First-principles data

HSE06 on r2SCAN geometries gives an O atom (bonded to 1 In and 2 Ga at 1.87 to 2.23 Å) in amorphous InGaZnO<sub>4</sub> cooled from the melt at 3 K/ps (defect-free, quenched sample 7) (remark: such values missed their lab check; a learned potential made the glass) a ¹⁷O quadrupolar coupling constant C_Q of 6.46 MHz.